{"compound": "CdCuI₃", "space_group": "C2/m, no. 12", "method": "r²SCAN+D3(BJ)", "atomic volume [A^3/atom]": 32.9}